Simulation summary

* RbNaCuAs (P2_1/m), neutral copper on the arsenic site, calculated in a cell of 32 atoms: DD-r2SCANH theoretical largest E_g near the Fermi energy 1.039 eV, theoretical energy gap between occupied and unoccupied states 1.039 eV
* BaSe2S (P-421m): LDA theoretical largest E_g near the Fermi energy 0.925 eV, theoretical energy gap between occupied and unoccupied states 0.925 eV